| Crystal | System | Theory | Remark | Result |
|---|---|---|---|---|
| amorphous In-Ga-Zn oxide (In:Ga:Zn = 1:3:2) | O atom (bonded to 3 Ga; 2.98 Å from the defect) at an O vacancy (charge 0; the missing O was bonded to 3 Ga; nearest metals Ga at 1.4 Å, Ga at 1.7 Å, Ga at 1.9 Å, Zn at 3.5 Å and Zn at 3.5 Å) | r2SCAN | not checked against measurements; a learned potential made the glass; with the core hole its sign may differ | initial-state O 1s binding energy relative to the average for oxygen in the defect-free film 0.42 eV; ΔE<sub>B</sub>(O 1s, initial state) with respect to the same site in the defect-free cell -0.14 eV |
| non-crystalline In-Ga oxide of metal composition In:Ga = 3:1 | O atom (bonded to 4 In; 3.80 Å from the defect) at interstitial H (charge -1; as H on metal; nearest metals In at 1.8 Å, In at 2.2 Å, In at 2.5 Å, In at 3.0 Å and In at 3.1 Å) | r2SCAN | not checked against measurements; a learned potential made the glass; usually not the lowest form at this charge; without the cell's charged background, about 0.2 eV higher per unit of positive charge; with the core hole its sign may differ | initial-state O 1s binding energy relative to the average for oxygen in the defect-free film -0.20 eV; ΔE<sub>B</sub>(O 1s, initial state) with respect to the same site in the defect-free cell 0.02 eV |
| amorphous InGaZnO4 (cooled at 3 K/ps) | O atom (neighbours Ga at 1.90 Å (which has 4 O), Ga at 1.92 Å (4 O), Zn at 1.98 Å (4 O), In at 2.39 Å (6 O)), defect-free, quenched sample 8 | r2SCAN | not checked against measurements; a learned potential made the glass | initial-state O 1s binding energy relative to the average for oxygen in the defect-free film 0.76 eV |
| non-crystalline In-Ga oxide of metal composition In:Ga = 2:1 | O atom (bonded to 2 In and 2 Ga; 2.75 Å from the defect) at interstitial H (charge +1; as a hydroxyl; nearest metals Ga at 2.4 Å, In at 2.4 Å, Ga at 2.6 Å, Ga at 2.6 Å and In at 2.8 Å) | r2SCAN | not checked against measurements; a learned potential made the glass; includes a lasting rearrangement of the glass; without the cell's charged background, about 0.2 eV higher per unit of positive charge; with the core hole its sign may differ | initial-state O 1s binding energy relative to the average for oxygen in the defect-free film 0.08 eV; ΔE<sub>B</sub>(O 1s, initial state) with respect to the same site in the defect-free cell -0.33 eV |
| amorphous indium gallium zinc oxide with an atomic ratio of In:Ga:Zn = 2:1:3 | O atom (bonded to 2 In and 2 Zn; to 1 In and 2 Zn without the defect; 3.88 Å from the defect) at interstitial H (charge -1; as a hydroxyl; nearest metals Zn at 2.5 Å, Zn at 2.6 Å, In at 2.7 Å, In at 2.9 Å and Zn at 2.9 Å) | r2SCAN | not checked against measurements; a learned potential made the glass; it may ionize in a larger cell; metals trap two of the electrons, and in HSE06 such forms are almost never as stable as charge +1; without the cell's charged background, about 0.2 eV higher per unit of positive charge; with the core hole its sign may differ | initial-state O 1s binding energy relative to the average for oxygen in the defect-free film -0.07 eV; ΔE<sub>B</sub>(O 1s, initial state) with respect to the same site in the defect-free cell -0.18 eV |
| amorphous indium gallium zinc oxide with an atomic ratio of In:Ga:Zn = 2:3:1 | O atom (bonded to 1 In and 2 Ga; 3.08 Å from the defect) at interstitial H (charge +1; as a hydroxyl; nearest metals Ga at 2.4 Å, Zn at 2.8 Å, In at 2.8 Å, In at 3.4 Å and In at 3.5 Å) | r2SCAN | not checked against measurements; a learned potential made the glass; without the cell's charged background, about 0.2 eV higher per unit of positive charge; with the core hole its sign may differ | initial-state O 1s binding energy relative to the average for oxygen in the defect-free film 0.12 eV; ΔE<sub>B</sub>(O 1s, initial state) with respect to the same site in the defect-free cell 0.09 eV |
| amorphous indium gallium zinc oxide with an atomic ratio of In:Ga:Zn = 1:2:1 | O atom (bonded to 2 In and 2 Ga; 3.16 Å from the defect) at an O vacancy (charge +2; the missing O was bonded to 3 Ga; nearest metals Ga at 2.5 Å, Ga at 2.6 Å, Ga at 2.8 Å, Zn at 3.5 Å and Ga at 3.6 Å) | r2SCAN | not checked against measurements; a learned potential made the glass; includes a lasting rearrangement of the glass; without the cell's charged background, about 0.2 eV higher per unit of positive charge; with the core hole its sign may differ | initial-state O 1s binding energy relative to the average for oxygen in the defect-free film 0.38 eV; ΔE<sub>B</sub>(O 1s, initial state) with respect to the same site in the defect-free cell 0.10 eV |
| amorphous indium gallium zinc oxide with an atomic ratio of In:Ga:Zn = 5:1:3 | O atom (bonded to 1 In and 3 Zn; 3.41 Å from the defect) at an O vacancy holding two H (charge 0; as two H on metals; the missing O was bonded to 3 In and 1 Zn; nearest metals In at 2.0 Å, In at 2.5 Å, Zn at 2.5 Å, In at 2.7 Å and In at 2.8 Å) | r2SCAN | not checked against measurements; a learned potential made the glass; includes a lasting rearrangement of the glass; with the core hole its sign may differ | initial-state O 1s binding energy relative to the average for oxygen in the defect-free film 0.09 eV; ΔE<sub>B</sub>(O 1s, initial state) with respect to the same site in the defect-free cell 0.34 eV |